Computed values

With r2SCAN+rVV10, we obtain for the reaction N-H* + HfCl4 → N-HfCl3* + HCl on (NH2 + H)/Si(100)-(2×1) (1 NH2 and 1 H per dimer, all NH2 on the same side of the row) (cell footprint 1.18 nm²) a d(Hf–N) of the new bond in the product of 1.99 angstrom.